Computed values

With RPBE//rev-vdW-DF2, we obtain for SiH$_2$I$_2$(ads) → SiH$_2$I(ads) + I(ads) on acac-precovered (2.6 nm⁻²) Co/Si-terminated CoSi(100) (1.56 nm² cell, acac: acetylacetonate) (remark: it may split as it lands; the reactant is unbound in this method, so this means little) a forward activation barrier from the adsorbed reactant of 0.25 eV.
Calculations on a free-standing (100) film of 6 cation layers cut from polar orthorhombic (Pca21) HfO2 (polar axis c, 1×2 cell, bare, doped with 1 Ta for Hf and 1 N for O per 51 Å² cell, dopants in the second cation layer) with r²SCAN+rVV10 (remark: not checked against measurements; the doped film is only metastable) yield a mean effective coordination number (ECoN) of Ta of 5.4, an average length of the bonds formed by tantalum of 1.996 angstrom, an average Bader charge on the tantalum atoms of 2.85 e, a mean N–cation coordination number of 4, an average length of the bonds formed by nitrogen of 2.170 angstrom and an average Bader charge on the nitrogen atoms of -1.63 e.
Calculations on a C atom (bonded to H and 2 O, and to O of the surface) of intact adsorbed HCOOH on bare monoclinic HfO2(001) (coverage 0.95 per nm²) with r²SCAN+rVV10 (remark: the surface is metastable, as it has a lower form; at best metastable, as a reacted form is lower; a bond of the surface opens) yield a C-H bond distance of 1.09 angstrom, a min. C-O bond distance of 1.34 angstrom, a distance from C to its farthest bonded O neighbor of 1.47 angstrom, an adsorbate–substrate bond distance d(C–O) of 1.40 angstrom and a height above the topmost non-hydrogen atom of the adsorbate-free surface of 0.9 angstrom.
Calculations on the reaction NH3* + O* → NH2* + OH* on Al/Cu-terminated η2-CuAl(001) (axes b < c < a) with RPBE//rev-vdW-DF2 (remark: not checked against measurements) yield a Δ$_r$E for separately adsorbed species of -0.25 eV.